Simulation summary

Within r2SCAN, NbO2 [I41/a] is found to have a gap slope with pressure of -2.3 meV/GPa, a calculated gap slope with log volume of 0.53 eV, a calculated least direct gap slope with log volume of 1.40 eV and a hydrostatic bulk modulus of 229 GPa. When NbO2 (phase not stated) is measured, the bulk modulus is 236 GPa (298 K, adiabatic).
AuCl [I41/amd] was studied in r2SCAN+rVV10, where its gap slope with pressure equals -266 meV/GPa, its calculated gap slope with log volume equals 6.03 eV, its calculated least direct gap slope with log volume equals 6.03 eV and its hydrostatic bulk modulus equals 22.7 GPa.
YAgTeS [R-3m] was studied in r2SCAN+rVV10, where its gap slope with pressure equals 14.1 meV/GPa, its calculated gap slope with log volume equals -0.92 eV, its calculated least direct gap slope with log volume equals -0.75 eV and its hydrostatic bulk modulus equals 65.5 GPa.
Within r2SCAN, MgGe2O5 [C2/c] is found to have a gap slope with pressure of 62.4 meV/GPa, a calculated gap slope with log volume of -7.68 eV, a calculated least direct gap slope with log volume of -7.68 eV and a hydrostatic bulk modulus of 123 GPa.
K2ZnSiTe4 [I-42m] was studied in r2SCAN+rVV10, where its gap slope with pressure equals -87.7 meV/GPa, its calculated gap slope with log volume equals 2.02 eV, its calculated least direct gap slope with log volume equals 1.35 eV and its hydrostatic bulk modulus equals 23.1 GPa.
Within r2SCAN, ordered Hf0.5Zr0.5O2 [I41md] is found to have a gap slope with pressure of 1.5 meV/GPa, a calculated gap slope with log volume of -0.28 eV, a calculated least direct gap slope with log volume of -0.85 eV and a hydrostatic bulk modulus of 188 GPa.
Within r2SCAN, LiYb2Cl5 [C2/c] is found to have a gap slope with pressure of 119 meV/GPa, a calculated gap slope with log volume of -4.70 eV, a calculated least direct gap slope with log volume of -4.72 eV and a hydrostatic bulk modulus of 39.5 GPa.
Within r2SCAN+U, BaCoF4 [I4/mcm] is found to have a gap slope with pressure of 3.6 meV/GPa, a calculated gap slope with log volume of -0.21 eV, a calculated least direct gap slope with log volume of -0.21 eV, a log moment slope with log volume of 0.00 and a hydrostatic bulk modulus of 59.5 GPa.
NaGaH4 [Cmcm] was studied in r2SCAN, where its gap slope with pressure equals -6.7 meV/GPa, its calculated gap slope with log volume equals 0.10 eV and its hydrostatic bulk modulus equals 15.5 GPa.
Within r2SCAN, CaLa2IrO6 [P21/c] is found to have a gap slope with pressure of -3.7 meV/GPa, a calculated gap slope with log volume of 0.56 eV, a calculated least direct gap slope with log volume of 0.09 eV, a log moment slope with log volume of 0.10 and a hydrostatic bulk modulus of 153 GPa.
Within r2SCAN+U, CuFe(PO4)2 [R3] is found to have a gap slope with pressure of 24.2 meV/GPa, a calculated gap slope with log volume of -3.19 eV, a log moment slope with log volume of -0.12 and a hydrostatic bulk modulus of 131 GPa.
Within r2SCAN, K3Ge2Nb3O13 [P-62m] is found to have a gap slope with pressure of 57.0 meV/GPa, a calculated gap slope with log volume of -5.29 eV, a calculated least direct gap slope with log volume of -5.29 eV and a hydrostatic bulk modulus of 92.9 GPa.